Computed values

- amorphous InGaZnO4 (a-InGaZnO4), O atom (bonded to 2 In, 1 Ga and 1 Zn; 3.74 Å from the defect) at an O vacancy (charge +2; the missing O was bonded to 1 In, 1 Ga and 1 Zn; nearest metals In at 2.1 Å, Ga at 2.3 Å, Zn at 2.4 Å, In at 3.0 Å and In at 3.4 Å): HSE06 on r2SCAN geometries (remark: such values missed their lab check; a learned potential made the glass) ¹⁷O QCC (C_Q) -2.24 MHz